Calculated properties

Q: What does r²SCAN+SOC give for CoRh3Pt (Cmcm)?
A: The magnetic anisotropy constant is 1.11 MJ/m³ and the magnetic anisotropy energy is 0.47 meV per magnetic atom.